Calculated properties

Task: estimate the r²SCAN result for Ni3Zn3Ge (R-3m, rhombohedral).
Answer: Ni 3d contribution to N(E_F) in states per eV per Ni atom 0.52, Zn 3d contribution to N(E_F) in states per eV per Zn atom 0.009, Ge 4s contribution to N(E_F) in states per eV per Ge atom 0.060 and Ge 4p contribution to N(E_F) in states per eV per Ge atom 0.44

Task: estimate the r²SCAN result for Mg4Pt15Zn (P4/mmm, tetragonal).
Answer: maximum ρλ over the transport axes 9.13 ×10⁻¹⁶ Ω m²